Computed values

GGA-PBEsol run on B2 GaCo in Pm-3m, biaxial ε∥ = +1%, (111) plane finished: density of states within about 0.2 eV of the Fermi level = 0.720 states/eV per atom, mean Fermi velocity = 2.626 10⁵ m/s, energy relative to the unstrained cell = 2.921 meV/atom, mean in-plane stress, positive in tension = 3.966 GPa
HSE run on Sc4SiSe3 in I4/mmm, -2% uniaxial strain parallel to [100] finished: density of states within about 0.2 eV of the Fermi level = 0.309 states/eV per atom, energy relative to the unstrained cell = 5.537 meV/atom, uniaxial stress, positive in tension = -4.546 GPa
GGA-PBEsol run on AlV4C2P in P-6m2 finished: density of states within about 0.2 eV of the Fermi level = 0.446 states/eV per atom, shear modulus (Hill average) = 150.2 GPa, Young's modulus (Hill average) = 362.0 GPa, elastic constant C11 = 378.1 GPa, elastic constant C12 = 88.34 GPa, elastic constant C13 = 137.9 GPa
r²SCAN run on fcc palladium, -1.6% uniaxial strain parallel to [111] finished: density of states within about 0.2 eV of the Fermi level = 2.100 states/eV per atom, mean Fermi velocity = 2.987 10⁵ m/s, Drude plasma energy (mean over directions) = 7.408 eV, Drude plasma energy (in the basal plane) = 7.253 eV, Drude plasma energy (along c) = 7.708 eV, resistivity times mean free path, ρλ (mean over directions) = 4.381 10⁻¹⁶ Ω m² [lab value: unstrained Pd (Fm-3m): plasma energy 6.5 eV (crystalline, Drude fit), plasma energy 5.67 eV (from infrared Drude fit, optical)]
r²SCAN run on VIr in I41/amd finished: density of states within about 0.2 eV of the Fermi level = 0.877 states/eV per atom, mean Fermi velocity = 3.291 10⁵ m/s, Drude plasma energy (mean over directions) = 5.157 eV, Drude plasma energy (in the basal plane) = 5.253 eV, Drude plasma energy (along c) = 4.960 eV, resistivity times mean free path, ρλ (mean over directions) = 8.585 10⁻¹⁶ Ω m²
TPSS run on Mo2ZrHf in P4/mmm finished: density of states within about 0.2 eV of the Fermi level = 1.661 states/eV per atom, mean Fermi velocity = 4.016 10⁵ m/s
r²SCAN run on CuNiMn in I4mm finished: density of states within about 0.2 eV of the Fermi level = 0.502 states/eV per atom, mean Fermi velocity = 3.919 10⁵ m/s, spin polarisation near the Fermi level = -33.91 %, largest spin moment on one atom = 3.706 μB
r²SCAN run on AuSb in Cmcm finished: density of states within about 0.2 eV of the Fermi level = 0.353 states/eV per atom, mean Fermi velocity = 8.601 10⁵ m/s
MS-B86bl run on C15 NbCr2 in Fd-3m finished: density of states within about 0.2 eV of the Fermi level = 1.067 states/eV per atom
BEEF-vdW run on CoTi5 in P4/mmm finished: density of states within about 0.2 eV of the Fermi level = 1.318 states/eV per atom, largest spin moment on one atom = 0.000 μB
HSE run on AlZnRhIr in F-43m, biaxial ε∥ = -1.6%, (110) plane finished: density of states within about 0.2 eV of the Fermi level = 0.186 states/eV per atom, mean Fermi velocity = 12.13 10⁵ m/s, energy relative to the unstrained cell = 9.800 meV/atom, mean in-plane stress, positive in tension = -7.665 GPa
optPBE-vdW run on Al2Pd in Fm-3m, +3.6% biaxial strain in (001), no Poisson relaxation finished: density of states within about 0.2 eV of the Fermi level = 0.412 states/eV per atom, mean Fermi velocity = 10.17 10⁵ m/s, energy relative to the unstrained cell = 29.78 meV/atom, mean in-plane stress, positive in tension = 6.902 GPa